compound & space group & system & theory & remark & result \\
\hline
Zr₂SrBaO₆ & Pmm2, orthorhombic & - & DFT (PBEsol) & doubtful & mean nearest-neighbour (NN) spacing 2.216 angstrom \\
GaMo₂C MAX phase & P6₃/mmc, hexagonal & under biaxial strain of -3.6% in the (112̄0) plane, other dimensions fixed & r2SCAN meta-GGA & - & mean nearest-neighbour (NN) spacing 2.211 angstrom; minimum first-shell distance around Ga 2.642 angstrom; longest Ga–neighbour distance in the first coordination sphere 3.063 angstrom \\